First-principles data

When substitutional P on the Al site in w-aluminium nitride (charge -2, Cs symmetry, atom: the defect's P, with 2 N and 2 Al as neighbours) is calculated with PBEsol at r²SCAN's lattice, the Einstein frequency along the stiffest axis (all other atoms fixed) is 385 cm⁻¹.

We ran r²SCAN on Cl on C's site next to P on Si's site in 4H-SiC (P63mc) (4H polytype, charge +2, Cs symmetry, atom: the defect's P, with 3 C and 2 Si as neighbours) and found that its Einstein frequency along the stiffest axis (all other atoms fixed) is 537 cm⁻¹, its second-highest vibrational wavenumber from the single-atom partial Hessian (all other atoms frozen) is 534 cm⁻¹ and its single-atom vibrational frequency in the softest direction with all other atoms frozen is 364 cm⁻¹.